First-principles data

At the LDA level, the (100) face of Ga3Al2P5 [No. 44] (thickness t = 3.9 Å) shows an ionization energy of 5.99 eV.
At the r²SCAN+D3(BJ) level, Zr4I4BrCl3 [No. 1] shows a mean separation ⟨d⟩ between bromine and its 3 closest neighbors of 2.826 Å.
According to PBEsol, the (110) face of Au2Cu8Ge [No. 12] (thickness t = 9.6 Å) has an average DOS within approximately ±0.2 eV of the Fermi level of 0.389 states/eV per atom.
According to SevenNet-0 (machine-learned potential), the (001) face of TiNb2 [No. 63] (thickness t = 4.7 Å) has a γ_surf of 1.93 J/m^2.
At the TASK level, RbNaCuAs [P21/m] shows a CBM effective mass of 0.31 mₑ.
At the r²SCAN+rVV10 level, the (110) surface of KAgC2 [P4/mmm] (12.0 Å film) shows a CBM depth below vacuum of 2.69 eV.
At the HSE06 level, the (110) face of CaMgAuIn [No. 12] (thickness t = 4.1 Å) (remark: doubtful: it includes the strain energy of another functional's geometry) shows a γ_surf of 0.84 J/m^2.
According to r2SCAN, the (11-20) surface of MoAs [P-6m2] (10.0 Å film) has an average DOS within approximately ±0.2 eV of the Fermi level of 0.858 states/eV per atom.